PET-OMat-S (machine-learned potential) predicts that InCuTiMg (space group P4mm) has an elastic stiffness coefficient c$_{44}$ of 48.07 GPa, a Poisson's ratio (Hill) of 0.277, a longitudinal sound velocity v$_{l}$ (polycrystalline) of 4.702 km/s, a polycrystalline shear wave velocity of 2.613 km/s and an elastic-constant Debye temperature T$_{D}$ of 331.3 K.

LAK predicts that a 2D sheet of Sn$_{3}$S$_{4}$Se$_{2}$ (space group R3) (3-layer) has a harmonic mean of the directional hole effective masses of 0.572 mₑ.

DFT-PBEsol gives Au$_{3}$Ni$_{4}$ (space group I4/mmm) a density of electronic states g(E) within roughly 0.2 eV on either side of the Fermi level of 1.230 states/eV per atom, a DOS spin polarization near E$_{F}$ of -68.29 %, an isotropic shear modulus μ (Hill approximation) of 46.77 GPa, a Young's modulus (Voigt–Reuss–Hill average) of 129.9 GPa, an elastic stiffness coefficient c$_{11}$ of 264.2 GPa and an elastic stiffness coefficient c$_{12}$ of 156.6 GPa.

r2SCAN+SOC gives TcTlCsFCl$_{5}$ (space group Imm2) (remark: doubtful: the average over energy may be far from the value at the Fermi level itself, and can even change the other way) a density of electronic states g(E) within roughly 0.4 eV on either side of the Fermi level of 0.859 states/eV per atom.

DFT (r2SCAN) gives a neutral Sn$_{Pb}$ center (site 3 of 3) in SnPb$_{6}$S$_{7}$ (space group Immm) (28-atom supercell, referenced to the pure elements) a ΔE$_{f}$ of 0.59 eV.

PET-MAD-S 1.6 (machine-learned potential) predicts that the (0001) surface of CdSb$_{2}$ (space group P$\bar{3}$m1) (11.0 Å thick) has an E$_{surf}$ of 0.96 J m-2.

PET-OMat-S (machine-learned potential) predicts that a Sr$_{Lu}$ center in pyrochlore Sn$_{2}$Lu$_{2}$O$_{7}$ (on 1 of 8 sublattice sites) has a substitution energy E$_{sub}$ of 3.28 eV.

DFT-PBEsol gives the (110) surface of Ga$_{2}$Pd$_{3}$Mn (space group P4/mmm) (4.4 Å thick) (remark: doubtful) a DOS spin polarization near E$_{F}$ of 0.36 %.